When the first intermediate in the aqueous oxidation of the Si-Si bond of SiH(OH)-Si on an edge of a ten-atom cage cut from silicon and capped with H, as on a (100) face (a cluster model of silicon) by H2O2 (3 further explicit waters, etchant at 1 mol/L, multistep oxidation; at this point: adduct) is calculated with B3LYP-D4/C-PCM, the Si–Si(leaving group) distance is 2.358 Å.

We ran HISS on a Si dangling bond (backed by two O and one Si) near the interface of SiO2 on Si(001) (model 2) (0.9 Å into the amorphous SiO2 from interface 1, total charge 0, reaction: Si-H → bare Si + H on a nearby anion) (remark: one path at one site in one model; the same calculation in HSE06 missed its lab check) and found that its EFS − EIS is 2.76 eV.

We ran ωB97M-V//ωB97X-D3(BJ) on the splitting of a free MgH₂ molecule into neutral MgH and H fragments (remark: not checked against measurements) and found that its BDE at 0 K is 3.06 eV.

When atomic F adsorbed on Si-terminated tetragonal MoSi2(112) precovered with 12.1 F per nm² (1.24 nm² cell) is calculated with RPBE//rev-vdW-DF2 (remark: the same calculation in rev-vdW-DF2 missed its lab check on clean surfaces; the surface itself rearranges; the layer rearranges into a higher form than its reference, and a lower one may exist; may include a further rebuilding of the surface), the adsorption energy E_ads (negative = bound) is -4.07 eV and the shift in adsorption energy vs. the clean surface (positive if weaker) is 1.14 eV.

When gaseous BH(NEt2)⁻ (singlet, anion of: (diethylamido)hydridoboron) is calculated with ωB97X-D3(BJ) (remark: the ion is at best metastable), the B–H interatomic distance (central atom to ligand) is 1.249 Å, the B–N interatomic distance is 1.438 Å and the H–B–N angle is 106 °.

When the band of the O-H stretch of weakly hydrogen-bonded OH bonded to three Mg (3 modes per cell) at the reacting site after the step O-H* + HfCl4 → O-HfCl3* + HCl on hydroxylated MgO(111), with 13.1 bridging OH per nm² (0.9 nm² cell) is calculated with r2SCAN+rVV10 (remark: such values missed their lab check in r2SCAN+rVV10; the product may have lower forms; rough for a hydrogen-bonded group), the Morse estimate of the anharmonic vibrational wave number is 3506 cm⁻¹.

We ran r2SCAN+rVV10 on the removal of one surface atom as GeCl2(g) on HCl/Ge(100) at a coverage of 3.1 HCl per nm², starting from the clean p(2×2) buckled-dimer surface (1.28 nm² cell) (remark: not checked against measurements; an upper bound) and found that its energy required for removal at the least strongly held site found, any ligands being taken from the surface is 4.43 eV.

We ran ωB97M-V//ωB97X-D3(BJ) on the gas-phase reaction Si(CH3)3(NHSi(CH3)3) + SiCl(OSiH3)3 → SiCl(CH3)3 + Si(CH3)3(NHSi(OSiH3)3) (second reactant: a molecular model of a chloride; surface modeled: silica) and found that its Eckart transmission coefficient for the highest-energy transition state at 100 °C is 1, its Eckart transmission coefficient for the highest-energy transition state at 200 °C is 1, its Eckart transmission coefficient for the highest-energy transition state at 300 °C is 1 and its Eckart transmission coefficient for the highest-energy transition state at 400 °C is 1.

We ran r2SCAN-D4/SMD//B3LYP-D4 on the aqueous oxidation of the Ge-Si bond of Ge(OSiH3)(SiH3)2-SiH3 (a cluster model of SiGe under its native oxide) by H2O2 (3 further explicit waters, etchant at 1 mol/L, multistep oxidation) (remark: this method missed its lab check; the change with temperature is unreliable; ωB97M-V's barriers for Ge and SiGe are far above those from measured etch rates) and found that its base-10 logarithm of the per-bond Eyring rate in s⁻¹ at 80 °C and an etchant concentration of 1 mol L⁻¹ is -0.9.

When gaseous ZnCl(NEtMe) (name: chloro(ethylmethylamido)zinc) is calculated with r2SCAN-D4//ωB97X-D3(BJ) (remark: not checked against measurements), the vertical ionisation energy (VIE) is 7.76 eV, the adiabatic ionization potential is 7.58 eV, the adiabatic electron affinity (AEA) is 0.61 eV and the anion vertical electron detachment energy (VEDE) is 1.98 eV.

We ran RPBE//rev-vdW-DF2 on the reaction Rh(acac)* → Rh(CH3C(O)CHC(CH2)O)* + H* on Rh(111) (acac: acetylacetonate) (remark: this method puts whole depositions too far uphill) and found that its reaction energy at infinite separation of the adsorbed species is -0.15 eV.

When the transformation of surface-bound Ti(NH)Cl₃ into surface-bound Ti(HCl)NCl₂ on the nitrogen/titanium-terminated (100) face of TiN is calculated with rev-vdW-DF2 (remark: this method missed its lab check), the energy barrier for the surface reaction from the adsorbed initial state is 2.50 eV.